Computed values

formula & space group & case & functional & remark & result \\
\hline
Fe2PtPdNi8 & P2/m & +3% biaxial strain in (001), no Poisson relaxation & PBE & - & D(E) averaged from about 0.4 eV below to about 0.4 eV above EF 1.150 states/eV per atom; spin polarization near the Fermi level -61.54 %; maximum site-projected spin moment 3.021 μ_B; E_strained − E_unstrained 26.12 meV atom⁻¹; mean in-plane stress (negative in compression) 11.13 GPa \\
ordered Zr0.5Ti0.5Ge0.5Si1.5 & C2 & (001)-plane biaxial strain: -1% & PET-OMat-S (machine-learned potential) & - & E_strained − E_unstrained 2.678 meV atom⁻¹; mean in-plane stress (negative in compression) -2.710 GPa \\
CdI2-type magnesium iodide & - & (0001)-plane biaxial strain: +1.2% & LDA & - & computed Eg^dir 3.312 eV \\
ScYO3 & R3c & -1.5% uniaxial strain along [0001] & r2SCAN & - & average transverse strain 0.317 % \\
Hf2GeO6 & Immm & - & HSE06 & - & computed Eg^dir 2.567 eV \\
Ga3NP2 & P3m1 & - & PBEsol & without LO-TO splitting & maximum zone-center phonon frequency (no LO-TO splitting) 570 cm^-1 \\
InAlO3 & Pm-3m & - & SevenNet-l3i5 (machine-learned potential) & - & volume 10.3 Å3/atom \\
InGaAlP3 & Imm2 & - & MACE-MPA-0 (machine-learned potential) & without LO-TO splitting & maximum zone-center phonon frequency (no LO-TO splitting) 411 cm^-1 \\